First-principles data

- HgTeSe2 in C2/m: HSE06+D3(BJ) theoretical minimum direct energy gap 1.102 eV